Simulation summary

compound & space group & system & functional & density of states within about 0.2 eV of the Fermi energy [states/eV per atom] \\
\hline
W2RuNi & I4/mmm & (100) surface, 3.8 Å film & DFT-PBEsol & 0.980 \\